DFT results

LDA gives a sheet of Te2Se (two layers, turned 180°, Te over Te) (remark: doubtful) an electron affinity χ of 5.43 eV.
PBEsol predicts that Ag2 Ga1 In1 O4 (space group P2/c) (2:2 superlattice) has an atomic volume of 13.2 Å^3/atom.